Computed values

Formula	Symmetry	Theory	Result
KLiWO4	I-4	GGA-PBEsol	isotropic shear modulus μ (Hill approximation) 5.00 GPa; VRH-averaged elastic modulus E 14.07 GPa; elastic modulus C11 34.71 GPa; elastic modulus C12 21.53 GPa; elastic modulus C13 22.00 GPa
Zr3SiO8	I-42m	HSE	calculated minimum direct band gap 5.910 eV; directionally averaged hole effective mass (harmonic mean) 2.034 m₀